tetragonal HfRuNiSi₂ in I4̄m2, neutral Ni on the Hf site, 25 atoms/cell by DFT-PBEsol → density of states within about 0.4 eV of the Fermi energy 0.469 states/eV per atom
CoRhF6 in R-3 by CHGNet 0.3.0 (machine-learned potential) → cell volume per atom 12.9 Å³/atom
tetragonal In₂GaAsSb₂ in I4̄m2, Zn substitutional on In, 1/10 substitution by DFT-r2SCAN → theoretical gap between the highest occupied and lowest unoccupied levels 0.000 eV
trigonal Pb₆SSe₂Te₃ in P3m1, Br substitutional on Se (site 2 of 2), 1/8 substitution by SOGGA → theoretical widest band gap in the vicinity of the Fermi level 0.383 eV, theoretical gap between the highest occupied and lowest unoccupied levels 0.000 eV
cubic Nb₂VMo in F4̄3m, (110) face, 4.5 Å slab by DFT-r2SCAN → surface energy per unit area 2.42 J/m2
monoclinic ordered Sn₀.₄Ge₀.₂Si₀.₄ in C2/m, Ga substitutional on Ge, 1/6 substitution by DFT-PBEsol → substitutional energy 0.07 eV
Rh2O3(II)-type Al₂O₃, Cd substitutional on Al, 1/16 substitution by PBEsol+D3(BJ) → theoretical widest band gap in the vicinity of the Fermi level 4.445 eV, theoretical gap between the highest occupied and lowest unoccupied levels 0.000 eV [observed: undoped Al2O3 (phase not stated): band gap 8.7 eV (approximate value)]
orthorhombic FrPbBi in Imm2 by DFT-HSE06 → cell volume per atom 47.3 Å³/atom
CaF2 in Pnma, Sc substituting for Ca, 1 in 8 by DFT-HSE06 → theoretical widest band gap in the vicinity of the Fermi level 7.397 eV, theoretical gap between the highest occupied and lowest unoccupied levels 2.319 eV, net spin magnetisation per cell 1 μ_B, largest local magnetic moment (spin contribution) 0.811 μ_B [observed: undoped CaF2 (fluorite, Fm-3m): band gap 12.11 eV (298 K)]
trigonal In₂Ga₄As₃Sb₃ in P31m, (101̄0) face, 12.7 Å slab by DFT-PBEsol → IP 4.66 eV
tetragonal TaCu₂Zn₃ in P4/mmm, (110) face, 6.0 Å slab by r²SCAN+SOC (remark: doubtful: it includes the strain energy of another functional's geometry) → surface energy per unit area 1.81 J/m2
tetragonal Ag₁₂InSn₃ in P4/mmm, neutral Ag vacancy (site 3 of 5), 32-atom host supercell, chemical potentials taken from the elemental phases by MACE-MPA-0 (machine-learned potential) → defect formation energy 0.50 eV
alpha-quartz GeO₂, Zn substitutional on Ge, 1/9 substitution by DFT-r2SCAN → substitutional energy 5.56 eV
monoclinic Pt₅Al in C2/m, (100) face, 11.5 Å slab by DFT (LDA) → density of states within about 0.2 eV of the Fermi energy 0.830 states/eV per atom
orthorhombic La₂Pt₃AgGe₄ in C222, Sb substitutional on Ge (site 3 of 3), 1/12 substitution by DFT-r2SCAN → lattice parameter a 6.280 Å, cell length b 6.288 Å, c-axis length 10.17 Å, mean dopant–neighbour distance over the 5 closest atoms 2.748 Å, relative change in volume per atom 1.455 %
hexagonal MoPt₃Pd₃ in P6₃/m, (0001) face, 11.2 Å slab by DFT-r2SCAN → surface energy per unit area 1.82 J/m2